formula, space group, method, remark, me* [mₑ]
TlGa4AlP6, P3m1, LDA, doubtful, 0.26
Ba2Ca2CdS6Zn, No. 38, mBEEF, -, 0.52
Br2ISc, No. 63, PBEsol, -, 0.77
GeS4Si, No. 88, r²SCAN+D3(BJ), -, 0.39